DFT results

When a regular Si-Si bond with added OH near the interface of SiO2 on Si0.75Ge0.25(001) strained to Si (1.6 Å from interface 1 on the Si0.75Ge0.25 side) is calculated with HISS (remark: one site in one model; one charge is only metastable; a lower structure may be missing; its depth differs with its charge; the same calculation in HSE06 missed its lab check), the thermodynamic charge-state transition energy (+1/0) from the valence band top of Si0.75Ge0.25 is 1.53 eV.
We ran HISS on Au on Si's site near the interface of pseudomorphic Si0.75Ge0.25 on Si(001) (2.0 Å into the Si from interface 1, at a site bonded to 4 Si) (remark: one site in one model; one charge is only metastable) and found that its thermodynamic charge-state transition energy (+2/+1) from the valence band top of Si0.75Ge0.25 is -0.33 eV.
We ran HISS on the oxygen vacancy near the interface of a HfO2/SiO2 bilayer on (001)-oriented Si0.75Ge0.25 strained to the lattice parameter of Si (within the amorphous SiO2 network, 1.3 Å beyond interface 1, where the upper (001) surface of Si0.75Ge0.25 joins it) (remark: one site in one model; a metastable level in HSE06; the same calculation in HSE06 missed its lab check) and found that its thermodynamic charge-state transition energy (+2/+1) from the valence band top of Si0.75Ge0.25 is 0.23 eV.